Computed values

With r²SCAN+rVV10, we obtain for the reaction Hf(NO3)4 → Hf(NO3)3* + NO3* (with one of the surface's OH pulled off it and onto the Hf) on amorphous Ta2O5 with 4.7 OH per nm² (1.27 nm² cell) (remark: this method missed its lab check on barriers; one patch of a glass that a learned potential made; the slab has a lower form) an ETS − EIS, with the adsorbed state as initial state (IS) of 1.48 eV and a ΔETS (vs. separated reactants) of -1.01 eV. With PBE0-D3(BJ), we obtain for gaseous In(NHtBu)3 a shortest In-N bond length (center to ligand) of 2.026 Å, a d_max(In-N), center to ligand of 2.037 Å, an intrinsic atomic orbital (IAO) charge of the central In atom of 1.01 e and a q_Bader(In), central atom of 1.60 e. Calculations on the electron-attachment-induced fragmentation of vapor-phase AsOI into AsO⁻ and neutral I with r²SCAN-D4//ωB97X-D3(BJ) (remark: not checked against measurements) yield a thermochemical threshold Eth(0 K) of 0.86 eV. With RPBE, we obtain for Ti migration by the vacancy mechanism in W (Im-3m) (path: the lowest for long-range travel, on W's site, paired with a vacancy of W) a diffusion energy barrier of 1.71 eV. With PBEsol on HSE06 geometries, we obtain for interstitial titanium (Ti_i) in 4H-SiC (4H polytype, charge 0, spin 1, about Cs symmetry, nucleus: Si with 4 C at 1.86 to 1.98 Å and 1 Ti at 2.45 Å, 2.45 Å from the atom with the most spin, mean of 2 alike) (remark: the ground state is unsure; the isotropic part lacks core polarization) a ²⁹Si isotropic hyperfine coupling constant of 4.58 MHz and a ²⁹Si dipolar hyperfine coupling T (A∥ = a_iso + 2T) of 0.76 MHz. With rev-vdW-DF2, we obtain for an ordered monolayer of the amine C18H39N (R-NH2 → RNH2*, R = octadecyl) on unmodified Cu2O (111) surface (4.84 molecules per nm², 3 per cell) (remark: a non-stoichiometric surface may be more stable; not every molecule is bonded to the surface; includes a rearrangement of the surface) a n(gauche) for the tail bonds of 0 per cell, an average number of bonds to the surface of 0.67 per molecule and a bond length ⟨r(N_mol–Cu_surf)⟩ of 1.94 Å. Calculations on the reaction Al(CH3CH(CH2)CH3)2(Cp)* → Al(CH3CH(CH2)CH3)2* + (Cp)* on Al/Ir-terminated IrAl(110) with rev-vdW-DF2 yield an aluminum-carbon distance in the activated complex (bond being broken) of 3.07 Å, a rigid-slab imaginary frequency at the first-order saddle point, given as a positive number of 93 cm⁻¹, a Q_ads^TS (Bader, net) of 0.08 e and a ZPVE correction to the forward barrier height of -0.10 eV. With r²SCAN+rVV10, we obtain for the band of the O-H stretch of OH bonded to two Zr (6 modes per cell) on (-111) facet of monoclinic ZrO2 hydroxylated to 4.5 bridging OH sites per nm² (1.3 nm² cell) (remark: not checked against measurements) an IR band intensity per simulation cell (electric field along the surface normal) of 41 km/mol. With ωB97M-V//ωB97X-D3(BJ), we obtain for the gas-phase ion-pair formation e⁻ + Ti(OMe) → Ti⁺ + OCH3⁻ + e⁻ (remark: not checked against measurements; unsure, as CCSD(T) disagrees; a ground state's spin is unsure) a thermochemical threshold Eth(0 K) of 8.94 eV. With ωB97M-V//ωB97X-D3(BJ), we obtain for the exchange reaction B(CH3)3(g) + SiH2Cl2(g) → BCl(CH3)2(g) + SiH2ClCH3(g) an Eckart tunnelling correction κ for the highest-energy TS at 100 °C of 1, an Eckart tunnelling correction κ for the highest-energy TS at 200 °C of 1, an Eckart tunnelling correction κ for the highest-energy TS at 300 °C of 1 and an Eckart tunnelling correction κ for the highest-energy TS at 400 °C of 1. With DFT (PBEsol), we obtain for cubic CdTe (F-43m) (in shear on (111) along [1-10], other stresses relaxed) a true shear stress at a shear strain of 21% of 1.76 GPa, a true shear stress at a shear strain of 24.5% of 1.90 GPa, a true shear stress at a shear strain of 28% of 1.99 GPa, a true shear stress at a shear strain of 31.5% of 2.05 GPa, a true shear stress at a shear strain of 35% of 2.07 GPa and a true shear stress at a shear strain of 38.5% of 2.00 GPa. With rev-vdW-DF2//r²SCAN+rVV10, we obtain for the reaction Al(py)* + pyridine(g) → Al(py)2* (py = pyridine) at a top Al atom (originally bonded to 5 F) on fivefold-coordinated site on the α-AlF3 (01-12) surface (1.92 nm² cell) (remark: not checked against measurements; a state may be metastable) a ΔE_rxn for the ligand-uptake step of 0.68 eV. Calculations on H2F3⁻-mediated Si–O bond scission in the SiO2 model cluster Si(OSiH3)3-OH in water (3 further explicit waters, etchant at 1 mol/L, associative path) with LC-ωPBE-D3(BJ)/SMD//B3LYP-D4 (remark: this method missed its lab check) yield a ΔG(separated reactants → reactant complex) at 25 °C of 29.6 kJ mol⁻¹, a first transition-state free energy with respect to infinitely separated reactants (silicon–fluorine bond formation and hydrogen transfer, 25 °C) of 58.4 kJ mol⁻¹, a relative Gibbs energy of the intermediate adduct (25 °C, separated reactants taken as zero) of 36.3 kJ mol⁻¹, a G(TS2) − G(separated reactants) for the Si–O bond-breaking step at 25 °C of 49.7 kJ mol⁻¹ and a ΔG of the product complex vs. separated reactants (25 °C) of 11.4 kJ mol⁻¹. With rev-vdW-DF2, we obtain for acac adsorbed on Al-terminated RuAl(100) (acac: acetylacetonate) (remark: this method missed its lab check) a formation energy w.r.t. CH4(g) + H2O(g) + H2(g) of 2.84 eV. Calculations on B2 adsorbed on the Co/Si termination of CoSi(100) with rev-vdW-DF2 (remark: the surface itself rearranges) yield a net charge of the adsorbed species by Bader analysis of -1.71 e, a change in work function due to adsorption of one adsorbate per 1.17 nm² of 0.10 eV and a top harmonic vibrational frequency of the adsorbed species of 1069 cm⁻¹. Calculations on the conversion of [Ga(OH)3(NH2)]⁻ and H2O2 to [Ga(OH)3(OOH)]⁻ and NH3 in water (undissociated molecules at 1 mol/L in pure water, no explicit solvent) with ωB97M-V/SMD//B3LYP-D4 (remark: checked against only a few measurements) yield a ΔrG(25 °C) of -47.1 kJ mol⁻¹ and an electronic energy change of the reaction of -48.8 kJ mol⁻¹.